Computed values

Task: estimate the r²SCAN+rVV10 result for a Cl atom (in Cl3Ti; bonded to Ti) of reacted TiCl4 (split into Cl3Ti (on O and Ru) and Cl (on Ru)) on Ru(0001), with a quarter layer of O in hcp hollows (2×2) (coverage 0.99 per nm²) (remark: other products may be lower).
Answer: bonded Cl–Ti distance 2.21 Å and Δz above the uppermost heavy atom of the adsorbate-free surface 3.6 Å

Task: estimate the r²SCAN+rVV10 result for a Cl atom (bonded to Ti; one of 4 alike) of intact adsorbed TiCl4 on (111)-oriented TiN with O on every N site of the next growth layer and H attached to one of every three such O atoms (surface coverage 1.08 nm⁻²) (remark: an idealized termination).
Answer: bonded Cl–Ti distance 2.24 Å and Δz above the uppermost heavy atom of the adsorbate-free surface 2.7 Å